Simulation summary

Formula  Case  Functional  Remark  Result
amorphous InGaZnO4 with 6.9 OH per nm²  band of the rock of SiH2 bonded to two O (mixed with the skeletal bend at SiH2 bonded to two O; one mode per cell) at the reacting site after the step O-SiH3* + H2O → O-SiH2(OH)* + H2 (earlier: SiH3(NiPr2) binds at O-H and loses NiPr2 as HNiPr2), 1.2 nm² cell  PBEsol  not checked against measurements; one small patch, and a learned potential made the glass; the product may have lower forms  IR intensity per cell with the field normal to the surface 33 km/mol
interstitial C at the Σ3 (111)[1-10] symmetric tilt grain boundary in fluorite NiSi2  one solute atom per 0.88 nm²  RPBE  not checked against measurements  ground-state-site segregation energy from an interstitial site in bulk NiSi2 (negative if energetically favourable) -1.21 eV